We ran rev-vdW-DF2 on atomic oxygen incorporated interstitially just below the (0001)-oriented Ru surface (O coverage 15.7 atoms/nm² (9 per cell), most weakly bound atom at its most stable site 2.15–4.3 Å below the surface, the rest staying adsorbed) (remark: this method missed its lab check on pure metals) and found that its energy relative to the O adatom is 2.74 eV.